First-principles data

Q: What does PBEsol give for trigonal ScGaCu2O4 (space group P-3m1)?
A: The C33 is 440.6 GPa and the C44 is 22.89 GPa.

Q: What does PBE+D4 give for rhombohedral Al2PAs (space group R3m)?
A: The C33 is 159.0 GPa, the C44 is 39.70 GPa, the Poisson's ratio (Voigt–Reuss–Hill average) is 0.262, the Vickers hardness predicted by an empirical model is 6.817 GPa, the longitudinal acoustic velocity (polycrystalline average) is 6.739 km/s and the transverse acoustic velocity vT in polycrystalline form is 3.826 km/s.

Task: estimate the PBE+D3(BJ) result for trigonal MoReS2Se2 (space group P3m1).
Answer: C33 65.73 GPa, C44 22.41 GPa and Poisson's ratio (Voigt–Reuss–Hill average) 0.218

Q: What does r2SCAN give for tetragonal Zr2MgN3Br (space group P4/mmm) (at the lattice parameters of MgZr2N3I)?
A: The C33 is 57.97 GPa, the C44 is 25.14 GPa, the Poisson's ratio (Voigt–Reuss–Hill average) is 0.219, the longitudinal acoustic velocity (polycrystalline average) is 5.416 km/s, the transverse acoustic velocity vT in polycrystalline form is 3.250 km/s and the elastic-constant Debye temperature TD is 429.2 K.

Q: What does LDA give for hexagonal GaBN2 (space group P-6m2)?
A: The C33 is 24.59 GPa, the C44 is 1.01 GPa and the Poisson's ratio (Voigt–Reuss–Hill average) is 0.390.

Task: estimate the PBEsol result for GaBP2 (space group R3m).
Answer: C33 281.8 GPa, C44 73.50 GPa, Poisson's ratio (Voigt–Reuss–Hill average) 0.208, Vickers hardness predicted by an empirical model 12.18 GPa, longitudinal acoustic velocity (polycrystalline average) 7.603 km/s and transverse acoustic velocity vT in polycrystalline form 4.616 km/s

Q: What does PBE give for LaLuO2S (space group P3m1)?
A: The C33 is 31.55 GPa, the C44 is 10.36 GPa, the Poisson's ratio (Voigt–Reuss–Hill average) is 0.320, the longitudinal acoustic velocity (polycrystalline average) is 3.260 km/s, the transverse acoustic velocity vT in polycrystalline form is 1.678 km/s and the elastic-constant Debye temperature TD is 199.8 K.

Q: What does rev-vdW-DF2 give for trigonal PtNbS2Se2 (space group P3m1)?
A: The C33 is 37.31 GPa, the C44 is 18.94 GPa and the Poisson's ratio (Voigt–Reuss–Hill average) is 0.234.

Q: What does LDA give for tetragonal Ga2PAs (space group P-4m2)?
A: The C33 is 129.0 GPa, the C44 is 63.85 GPa, the Poisson's ratio (Voigt–Reuss–Hill average) is 0.242, the Vickers hardness predicted by an empirical model is 7.679 GPa, the longitudinal acoustic velocity (polycrystalline average) is 5.540 km/s and the transverse acoustic velocity vT in polycrystalline form is 3.232 km/s.

Q: What does LDA give for trigonal Pb3Ge2Si (space group P3m1)?
A: The C33 is 96.67 GPa and the C44 is 25.46 GPa.

Task: estimate the r²SCAN+D3(BJ)-ATM result for SnSiO4 (space group P-421m).
Answer: C33 599.6 GPa and C44 139.0 GPa

Q: What does r²SCAN+rVV10 give for ZrSeTe (space group P3m1)?
A: The C33 is 36.27 GPa, the C44 is 11.70 GPa and the Poisson's ratio (Voigt–Reuss–Hill average) is 0.217.

Task: estimate the PBE result for Pb2CdSeTe2 (space group P-3m1).
Answer: C33 62.78 GPa, C44 18.75 GPa, Poisson's ratio (Voigt–Reuss–Hill average) 0.326, longitudinal acoustic velocity (polycrystalline average) 2.966 km/s, transverse acoustic velocity vT in polycrystalline form 1.509 km/s and elastic-constant Debye temperature TD 159.8 K

Task: estimate the PBEsol result for tetragonal AlScN2 (space group P4/mmm).
Answer: C33 404.7 GPa and C44 201.4 GPa

Q: What does LDA give for trigonal Be2MgAs2 (space group P-3m1)?
A: The C33 is 166.8 GPa, the C44 is 31.41 GPa, the Poisson's ratio (Voigt–Reuss–Hill average) is 0.255, the longitudinal acoustic velocity (polycrystalline average) is 6.029 km/s, the transverse acoustic velocity vT in polycrystalline form is 3.459 km/s and the elastic-constant Debye temperature TD is 460.5 K.

Q: What does PBE give for hexagonal GaCa6N5 (space group P63/mcm) (at the lattice parameters of Sr6GaN5)?
A: The C33 is 109.3 GPa, the C44 is 0.49 GPa and the Poisson's ratio (Voigt–Reuss–Hill average) is 0.294.

Task: estimate the PBE result for trigonal AlBP2 (space group P3m1).
Answer: C33 290.5 GPa and C44 56.45 GPa

Q: What does vdW-DF give for BaCd2Sb2 (space group P-3m1)?
A: The C33 is 53.25 GPa, the C44 is 11.76 GPa, the Poisson's ratio (Voigt–Reuss–Hill average) is 0.298, the longitudinal acoustic velocity (polycrystalline average) is 3.067 km/s, the transverse acoustic velocity vT in polycrystalline form is 1.645 km/s and the elastic-constant Debye temperature TD is 166.4 K.

Q: What does WC give for hexagonal Li3As (space group P63/mmc) (at the lattice parameters of Li3P)?
A: The C33 is 113.7 GPa and the C44 is 25.00 GPa.

Task: estimate the PBE result for trigonal TiSiC2 (space group P3m1).
Answer: C33 215.3 GPa, C44 66.73 GPa and reciprocal of the direction-averaged inverse hole effective mass 0.397 mₑ

Q: What does AM05 give for cristobalite-type BAsO4?
A: The C33 is 103.8 GPa, the C44 is 50.09 GPa, the Poisson's ratio (Voigt–Reuss–Hill average) is 0.205, the longitudinal acoustic velocity (polycrystalline average) is 5.461 km/s, the transverse acoustic velocity vT in polycrystalline form is 3.326 km/s and the elastic-constant Debye temperature TD is 485.6 K.

Task: estimate the PBE result for tetragonal Al8CoY2 (space group P4/mmm).
Answer: C33 181.8 GPa, C44 64.50 GPa, Poisson's ratio (Voigt–Reuss–Hill average) 0.191, longitudinal acoustic velocity (polycrystalline average) 6.806 km/s, transverse acoustic velocity vT in polycrystalline form 4.205 km/s and elastic-constant Debye temperature TD 526.3 K

Task: estimate the r2SCAN result for La4CdOS6 (space group P63mc).
Answer: C33 132.3 GPa, C44 28.33 GPa, Poisson's ratio (Voigt–Reuss–Hill average) 0.313, longitudinal acoustic velocity (polycrystalline average) 4.653 km/s, transverse acoustic velocity vT in polycrystalline form 2.426 km/s and elastic-constant Debye temperature TD 285.2 K

Task: estimate the LDA result for rhombohedral ScInO3 (space group R3c).
Answer: C33 240.8 GPa and C44 75.32 GPa